When tetragonal SrMg2Au4 [No. 139] is calculated with DFT-r2SCAN, the field gradient Vzz (Sr) is 1.25 ×10²¹ V/m², the field gradient's asymmetry (Sr) is 0.00, the quadrupole coupling size (Sr) is 9.21 MHz, the highest NQR line (Sr) is 1.53 MHz, the field gradient Vzz (Mg) is -0.35 ×10²¹ V/m² and the field gradient's asymmetry (Mg) is 0.00.